Calculated properties

HSE06 on r2SCAN geometries predicts that an O atom (bonded to 1 Ga and 2 Zn; to 1 Ga and 3 Zn without the defect; 2.87 Å from the defect) at an O vacancy holding two H (charge 0; as two H on metals; the missing O was bonded to 1 In, 1 Ga and 2 Zn; nearest metals In at 2.1 Å, Zn at 2.1 Å, Zn at 2.1 Å, Ga at 2.5 Å and Zn at 3.4 Å) in amorphous In-Ga-Zn oxide (In:Ga:Zn = 1:1:2) (remark: such values missed their lab check; a learned potential made the glass) has a C_Q (e²qQ/h) of ¹⁷O of 5.88 MHz.
r2SCAN meta-GGA gives Al vacancy near the amorphous Al₂O₃/amorphous InGaZnO₄ interface (1.8 Å into the amorphous Al2O3 from interface 1) (remark: one site in one model; shallow levels aren't counted; includes a wider rearrangement of the stack) a stable defect charge at EF − EV = 0, with EV that of a-InGaZnO₄ of 0.00 e and an equilibrium defect charge in the n-type limit, EF = EC of amorphous InGaZnO₄ of -3 e.
HSE06 hybrid DFT gives a copper atom occupying a germanium lattice site (Cu(Ge)) in rutile GeO₂ (P4₂/mnm) (charge 0, spin 3/2, about Cs symmetry, nucleus: Cu with 6 O at 1.90 to 1.98 Å, part of the defect and with the most spin) (remark: transition-metal guests' couplings missed their lab check; much of the isotropic part may be the PAW potential's error; the orbital term is left out, and may be large) a ⁶³Cu principal hyperfine coupling constant (smallest in magnitude) of -185 MHz, a principal copper-63 hyperfine component of intermediate magnitude of -192 MHz, a principal value of A(⁶³Cu) with the largest magnitude of -219 MHz and a core-electron part A1c of the ⁶³Cu contact hyperfine coupling of -114 MHz.
ωB97X-D3(BJ) predicts that the reactant complex of the gas-phase ligand exchange Ni(acac)2 + SiCl4 → Ni(acac)Cl + SiCl3OC(CH3)(CHC(CH3)(O)) (triplet; acac: acetylacetonate) has a silicon–oxygen distance for the bond that the reaction forms of 3.28 Å and a Si–O Mayer BO (bond made in the reaction) of 0.00.
r2SCAN meta-GGA predicts that a Ga atom (bonded to 5 O; 2.82 Å from the defect) at interstitial H (charge -1; as H on metal; nearest metals Ga at 1.5 Å, In at 2.7 Å, Ga at 2.8 Å, Ga at 3.5 Å and Ga at 3.6 Å) in amorphous In-Ga-O with In:Ga = 1:2 (remark: not checked against measurements; a learned potential made the glass; usually not the lowest form at this charge; includes a lasting rearrangement of the glass; without the cell's charged background, about 0.2 eV higher per unit of positive charge; with the core hole its sign may differ) has a ΔEB(Ga 1s, initial state) with respect to the pristine-film Ga average of -0.09 eV and an initial-state gallium 1s core-electron binding energy minus that of the same atom without the defect of 0.24 eV.
harmonic transition-state theory on optB88-vdW//rev-vdW-DF2 gives the reaction MoCl₅* + SiI₃* → MoCl₄* + SiClI₃* on the Si-terminated Mo₅Si₃(110) surface (remark: the same calculation in rev-vdW-DF2 missed its lab check on barriers; the saddle has no imaginary mode on a rigid slab; further bonds break past the saddle) a log10 of the forward rate coefficient in s⁻¹ per surface site at 200 °C, for unit coverages of the reactants of 2.5, a log10 of the forward rate coefficient in s⁻¹ per surface site at 300 °C, for unit coverages of the reactants of 4.2 and a log10 of the forward rate coefficient in s⁻¹ per surface site at 400 °C, for unit coverages of the reactants of 5.4.
rev-vdW-DF2 predicts that the band of the symmetric Mo-O stretch of O bonded to Hf and Mo (one mode per cell) at the reacting site before the step O-H* + O-MoO2Cl* → (O)2MoO2* + HCl (earlier: MoO2Cl2 binds at O-H and loses Cl as HCl) on hydroxylated monoclinic HfO2(-111), with 2.3 terminal OH and 2.3 bridging OH per nm² (1.3 nm² cell) (remark: such values missed their lab check in r2SCAN+rVV10; other bonds also changed, which the equation doesn't show) has a harmonic frequency of 850 cm-1.
r2SCAN with semicore states gives an O atom (bonded to 3 In and 1 Zn at 2.05 to 2.36 Å) in amorphous In-Zn-O with In:Zn = 2:1 (defect-free, quenched sample 5) (remark: such values missed their lab check; a learned potential made the glass) a C_Q (e²qQ/h) of ¹⁷O of -2.18 MHz.
PBEsol + Kubo-Greenwood gives vacancies created by randomly removing Si atoms in Fe1 Si2 (P4/mmm) (6.2 per 100 lattice sites, or 9% of the Si sites, begun with parallel moments, atoms at rest, averaged over directions, two spin channels in parallel) (remark: spin mixing could raise it; may be somewhat high, as the method gives the perfect crystal a resistivity too; the host has few or slow carriers, so it may be off severalfold; not fully relaxed) a residual (zero-temperature) resistivity of 146 μΩ cm and a residual resistivity per unit defect concentration of 23 μΩ cm per % of sites.
DFT-LDA gives Ca and Zr co-doped wurtzite GaN (16.7% and 16.7% of cation sites, respectively) ((0001) film at +2% biaxial strain, one quasi-random Ga32Ca8Zr8N48 cell) (remark: not checked against measurements) a longitudinal bulk acoustic wave velocity along the c axis, open circuit of 6.34 km s⁻¹.
HSE06 hybrid DFT gives a cadmium atom occupying an antimony lattice site (Cd(Sb)) in antimonselite (Sb₂Se₃) (on the 4c site with 6 Se neighbours at a mean 2.95 Å, with the pure elements as reservoirs) (remark: not checked against measurements) a defect formation energy with EF halfway between the VBM and CBM of -0.42 eV, a favored charge state for the Fermi level at the gap center of -1 e, a formation energy E_f of the defect with charge +1 for a Fermi level at the top of the valence band of -0.43 eV and a formation energy E_f of the defect with charge -1 for a Fermi level at the top of the valence band of 0.30 eV.
binary-encounter-Bethe (BEB) theory on G0W0 levels//ωB97X-D3(BJ) predicts that gaseous CH2SiMe3 (name: trimethylsilylmethyl radical) (remark: not checked against measurements) has a Maxwell-averaged electron ionisation rate coefficient ⟨σv⟩ at Te = 2 eV of 3.6e-16 m³/s, a Maxwell-averaged electron ionisation rate coefficient ⟨σv⟩ at Te = 3 eV of 3.1e-15 m³/s, a Maxwell-averaged electron ionisation rate coefficient ⟨σv⟩ at Te = 5 eV of 2.1e-14 m³/s and a Maxwell-averaged electron ionisation rate coefficient ⟨σv⟩ at Te = 10 eV of 1.1e-13 m³/s.
HSE06 hybrid DFT gives near-interface H interstitial in GeO₂/Ge(001) (0.3 Å into the amorphous GeO2 from interface 2, bonded to 1 O at charge +1, bonded to 1 O at charge -1) (remark: one site in one model; the H stays a proton, with its electrons on the stack's own atoms) an integrated spin density in charge state 0 of 1 Bohr magnetons, a minimum bond length at the H atom (H–O bond), charge state 0 of 0.977 Å, a net atomic charge on the H atom from IAO population analysis, charge state 0 of 0.39 e and a largest atomic Hirshfeld spin population, on Ge, charge state 0 of 0.39 Bohr magnetons.
DFT (PBEsol) gives Si diffusion along the Σ13 (31-40)[0001] symmetric tilt grain boundary in hcp Ru (remark: the same calculation in r2SCAN missed its lab check) a diffusion activation energy along [0001], including any defect formation of 2.86 eV, a diffusion activation energy along [57̄20], including any defect formation of 3.63 eV, an activation energy difference relative to bulk diffusion, along the easiest direction of -1.76 eV and a segregation-corrected activation energy difference, Qgb + E_seg − Q_bulk (easiest direction) of -3.23 eV.
HISS gives a Ge dangling bond (backed by two Si and one Ge) with N in place of the Ge near the interface of SiO2 on relaxed Si0.75Ge0.25(001) (0.9 Å into the Si0.75Ge0.25 from interface 1) (remark: one site in one model; shallow levels aren't counted) a stable charge state for EF from EV to EC in Si₀.₇₅Ge₀.₂₅ of 0.00 e.
r2SCAN meta-GGA gives Ga-doped antipolar orthorhombic Pbca ZrO₂ with 6.25% Ga on the cation sites and 1.56% charge-compensating O vacancies on the O sites (clamped to the polar phase's (111) plane at +1% biaxial strain, in its own lowest orientation, one quasi-random Zr30Ga2O63 cell) (remark: not checked against measurements) a computed bandgap energy (counting any defect levels) of 4.16 eV.
r2SCAN+rVV10 gives one N2 molecule in boron-doped amorphous silica (4 B per 15 Si, Si₃₀B₈O₇₂ supercell) (at one cell's lowest site, centred 3.4 Å from the nearest atom of the undisturbed glass, closest contact N to O 3.21 Å, at rest) (remark: the glass is a bond-switching model) a highest harmonic frequency from the guest-only partial Hessian of 2490 cm-1, a 2nd highest harmonic frequency of the guest (host atoms fixed) of 80 cm-1, a rigid-host harmonic frequency ω of guest mode 3 (in descending order of frequency) of 60 cm-1 and an ω_harm of the guest (4th highest mode, fixed host) of 40 cm-1.
ωB97M(2) with measured sublimation enthalpies and rev-vdW-DF2's formation energy of the solid predicts that TiI₄(g) + 6 SiH₄(g) → TiSi₂(s) + 4 SiH₃I(g) + 6 H₂(g) (remark: the same calculation in ωB97M-V missed its lab check) has a ΔHr at 298 K of -0.48 eV.
B3LYP-D4/C-PCM gives the second transition state in the aqueous cleavage of the Si-O bond of SiF3-OSiH3 (a cluster model of SiO2) by HF2⁻ (2 further explicit waters, etchant at 1 mol/L, associative path; at this point: Si-F forms and H transfer) a r(Si–O_leaving) of 1.673 Å, a magnitude of the imaginary vibrational frequency of 104 cm-1, an internuclear distance of the nascent Si–F bond of 2.263 Å and a ∠(forming bond, bond to LG) of 180 °.
optB88-vdW//rev-vdW-DF2 gives Mo((CH3)3CN)2(N(CH3)2)2 adsorbed on Si-terminated tetragonal MoSi2(112) precovered with 4.8 CH3 per nm² (1.65 nm² cell) (remark: a rough estimate, and no saddle; the path's top lies elsewhere) a penetration barrier through the adlayer, relative to the gas-phase molecule of 2.71 eV.
r2SCAN meta-GGA gives an iridium atom occupying a carbon lattice site (Ir(C)) in C1 N4 Si2 (Aea2) a shortest Ir–N separation, defect charge -1 of 1.70 Å, an Ir off-site displacement, q = -1 of 0.87 Å, a shortest Ir–N separation, defect charge -2 of 1.78 Å, an Ir off-site displacement, q = -2 of 1.16 Å, a shortest Ir–C separation, defect charge -4 of 1.96 Å and an Ir off-site displacement, q = -4 of 1.79 Å.
HSE06 hybrid DFT gives a calcium–zinc defect pair (Ca(Al)–Zn(Al)) in Al1 N1 (charge -1, spin 1/2, about Cs symmetry, nucleus: N with 3 Al at 1.84 to 1.86 Å and 1 Zn at 1.99 Å, 3.08 Å from the atom with the most spin, mean of 2 alike) a Np↑ − Np↓ in the atom's PAW sphere of 0.019 electrons.
DFT-LDA predicts that Li-Sc codoped zincblende ZnO with 8.33% and 8.33% of the cations replaced, respectively (stress-free, one quasi-random Zn40Li4Sc4O48 cell) (remark: not checked against measurements) has an energy relative to the wurtzite phase of 7.2 meV per formula unit.
r2SCAN ΔSCF on r2SCAN+rVV10 geometries predicts that an O atom (in C5MoO5; bonded to C; one of 5 alike) of reacted Mo(CO)6 (split into C5MoO5 (on Cu) and CO (on Cu)) on bare Cu(100) slab (coverage 0.99 per nm²) (remark: not checked against measurements; other products may be lower) has a core-level shift (CLS) of O 1s, after addition of the surface's pre-adsorption work function, with respect to O bound to C in the free hexacarbonylmolybdenum(0) molecule of -3.06 eV, an initial-state part of the O 1s shift (relative to O bonded to C in gaseous hexacarbonylmolybdenum, after adding the adsorbate-free surface's work function) of -0.51 eV and a final-state (screening) part of the O 1s shift (relative to O bonded to C in gaseous hexacarbonylmolybdenum, after adding the adsorbate-free surface's work function) of -2.55 eV.
LAK on r2SCAN geometries predicts that an O atom (bonded to 2 In and 1 Ga at 1.83 to 2.17 Å) in In-Ga-Zn oxide (amorphous, 2:3:1 metal atomic ratio) (defect-free, quenched sample 5) (remark: such values missed their lab check; a learned potential made the glass) has a C_Q (e²qQ/h) of ¹⁷O of 4.95 MHz.
TASK on r2SCAN geometries gives InGaZnO4 (R3m) with Sc on 6.25% of the Zn sites (7.7×10²⁰ cm⁻³) (crystal with Ga and Zn in separate layers, periodic array of neutral dopants, at the undoped r2SCAN lattice, no spin-orbit coupling) (remark: the same calculation in HSE06 missed its lab check) a c-axis optical effective mass of the undoped host at the same electron density in the rigid-band approximation of 0.414 m₀ and an in-plane (⊥ c) electron optical mass for the rigid-band host at equal carrier concentration of 0.396 m₀.
RPBE at r2SCAN's lattice predicts that a magnesium–titanium defect pair (Mg(Si)–Ti(Si)) in 4H-SiC (P6₃mc) (4H polytype, charge -1, C1 symmetry) has an average distance between the defect Mg atom and 4 neighboring C atoms of 2.088 Å.
r2SCAN with semicore states predicts that an O atom (bonded to 3 In and 1 Zn at 1.96 to 2.25 Å) in In-Ga-Zn oxide (amorphous, 5:1:6 metal atomic ratio) (defect-free, quenched sample 6) (remark: such values missed their lab check; a learned potential made the glass) has a C_Q (e²qQ/h) of ¹⁷O of -1.98 MHz.
r2SCAN meta-GGA predicts that a vacancy on the Ga site near the interface of Al₂O₃ and As-terminated In₀.₅Ga₀.₅As (001) (8.4 Å into the In0.5Ga0.5As from interface 2, the lower As-terminated (001) face of In0.5Ga0.5As against Al2O3, at a site bonded to 4 As) (remark: one site in one model; the defect moves or rebonds away from this site; not converged with the cell's size; the same calculation in HSE06 missed its lab check) has a Hubbard U of the defect level, U_eff, with q = 0 as the middle charge state of -0.53 eV.
PBEsol ΔSCF on r2SCAN+rVV10 geometries gives an N atom (in C8H19N2OW; bonded to C and W) of the adsorbed product of the step O-W(NtBu)2(NMe2)* + H2O → O-W(NtBu)2(OH)* + HNMe2 (earlier: W(NtBu)2(NMe2)2 binds at O-H and loses NMe2 as HNMe2) on amorphous InGaZnO4 with 6.9 OH per nm² (coverage 0.86 per nm²) (remark: not checked against measurements; one small patch, and a learned potential made the glass; the surface is metastable, as it has a lower form; the product may have lower forms) a core-level N 1s binding-energy shift (relative to N bonded to C and W in gaseous W(NtBu)2(NMe2)2) of 0.21 eV.
r2SCAN on HSE06 geometries predicts that a cadmium atom occupying a silicon lattice site (Cd(Si)) in zincblende Si₀.₅Ge₀.₅ (an ordered alloy, charge -1, spin 1/2, about Cs symmetry, nucleus: Si with 4 Ge at 2.38 to 2.41 Å, 6.24 Å from the atom with the most spin) (remark: sensitive to the k-mesh) has a N↑ − N↓ in the atom's Voronoi cell of 0.021 electrons.
PBEsol on HSE06 geometries gives interstitial H (charge -1; 0.3 Å into the Al0.25Ga0.75N from the interface at the N face (000-1) of GaN; nearest its centre are H at 0.0 Å, Al at 1.8 Å and Ga at 1.8 Å) in a stack of pseudomorphic Al0.25Ga0.75N on GaN(0001) (remark: atoms' shifts narrowly missed their lab check; one small model of the interface; the alloy is an ordered stand-in) an initial-state Ga 2p XPS shift produced by the defect at a single atomic site 2.7 Å from its center of -0.31 eV, a defect-induced ΔEB(Ga 2p) (initial state, averaged over 2 atoms 3.7 Å from the defect center) of -0.42 eV, an initial-state Ga 2p XPS shift produced by the defect at a single atomic site 3.8 Å from its center of -0.42 eV and an initial-state Al 2p XPS shift produced by the defect at a single atomic site 3.8 Å from its center of -0.42 eV.